Simulation summary

compound, symmetry, theory, result
W₂ZrHf₂N₅, Imm2, r2SCAN, crystal density 13.31 g/cc; average nearest-neighbor distance 2.193 Å; unit-cell parameter a 3.131 Å; length of lattice vector b 4.411 Å; c 16.00 Å; average distance between W and its 6 nearest neighbours 2.212 Å
ordered Si₀.₅Sn₀.₃₇₅Ge₀.₁₂₅, P-43m, PBE, crystal density 4.255 g/cc; average nearest-neighbor distance 2.530 Å; unit-cell parameter a 5.955 Å; average distance between Ge and its 4 nearest neighbours 2.480 Å; average distance between Sn and its 4 nearest neighbours 2.613 Å
ordered Hf₀.₅Zr₀.₅B₂, Immm, PBE, crystal density 8.563 g/cc; average nearest-neighbor distance 2.059 Å; unit-cell parameter a 3.157 Å; length of lattice vector b 5.469 Å; c 7.030 Å; average distance between Hf and its 12 nearest neighbours 2.532 Å
ordered ZnIn₀.₅Ga₁.₅O₄, Cm, PBE, crystal density 5.940 g/cc; average nearest-neighbor distance 1.985 Å; unit-cell parameter a 17.52 Å; length of lattice vector b 3.288 Å; c 5.692 Å; conventional unit cell angle β 96.49 °
VMgSbO₆, Cm, PBEsol, crystal density 4.636 g/cc; average nearest-neighbor distance 1.838 Å; unit-cell parameter a 9.521 Å; length of lattice vector b 3.716 Å; c 6.560 Å; conventional unit cell angle β 115.2 °
Al5InAs3P3, P1, PBEsol, crystal density 3.507 g/cc; average nearest-neighbor distance 2.404 Å; unit-cell parameter a 6.897 Å; length of lattice vector b 6.902 Å; c 6.907 Å; average distance between P and its 4 nearest neighbours 2.406 Å
ordered Cs₀.₅Rb₀.₅O₃Cl, R3m, PBE, crystal density 3.048 g/cc; average nearest-neighbor distance 1.840 Å; unit-cell parameter a 6.239 Å; average distance between Rb and its 9 nearest neighbours 3.191 Å; average distance between Cs and its 9 nearest neighbours 3.258 Å
Ga₄In₂As₃P₃, Cm, r2SCAN, crystal density 4.922 g/cc; average nearest-neighbor distance 2.424 Å; unit-cell parameter a 20.90 Å; length of lattice vector b 4.028 Å; c 7.018 Å; conventional unit cell angle β 109.3 °
ordered PtPd₃Si₀.₅Ge₃.₅, Cm, r2SCAN, crystal density 10.12 g/cc; average nearest-neighbor distance 2.478 Å; unit-cell parameter a 12.42 Å; length of lattice vector b 7.202 Å; c 5.742 Å; conventional unit cell angle β 90.07 °
Al₂Ga₄N₄SbP, Cm, PBE, crystal density 4.506 g/cc; average nearest-neighbor distance 2.017 Å; unit-cell parameter a 14.22 Å; length of lattice vector b 3.373 Å; c 8.426 Å; conventional unit cell angle β 99.08 °
Cu7Au2Zn3, P321, PBE, crystal density 10.56 g/cc; average nearest-neighbor distance 2.621 Å; unit-cell parameter a 4.666 Å; c 8.628 Å; average distance between Cu and its 12 nearest neighbours 2.668 Å; average distance between Au and its 12 nearest neighbours 2.682 Å
SnHfO₄, I4₁/amd, PBE, crystal density 7.545 g/cc; average nearest-neighbor distance 1.983 Å; unit-cell parameter a 6.804 Å; c 6.868 Å; average distance between Sn and its 4 nearest neighbours 1.958 Å
WZrTe4, Pmn21, PBE+D3(BJ), crystal density 8.351 g/cc; average nearest-neighbor distance 2.777 Å; unit-cell parameter a 3.505 Å; length of lattice vector b 6.770 Å; c 13.16 Å; average distance between Zr and its 8 nearest neighbours 2.942 Å
ordered Mg₀.₁₂₅Zn₀.₈₇₅O, Fm-3m, PBEsol, crystal density 6.551 g/cc; average nearest-neighbor distance 2.125 Å; unit-cell parameter a 8.520 Å; average distance between Zn and its 6 nearest neighbours 2.132 Å; average distance between Mg and its 6 nearest neighbours 2.116 Å
ordered Hf₀.₂₅Zr₀.₇₅Mn₂, P3m1, PBEsol, crystal density 8.999 g/cc; average nearest-neighbor distance 2.549 Å; unit-cell parameter a 4.850 Å; c 8.077 Å; average distance between Zr and its 16 nearest neighbours 2.893 Å; average distance between Hf and its 16 nearest neighbours 2.888 Å
Cs₃OCl, P6₃/mmc, PBE, crystal density 3.851 g/cc; average nearest-neighbor distance 3.050 Å; unit-cell parameter a 7.867 Å; c 7.243 Å; average distance between Cl and its 12 nearest neighbours 4.131 Å